Q: What does GGA-PBE give for orthorhombic MgSiN2 in Pna21, #33?
A: The E_form is -1.12 eV/atom.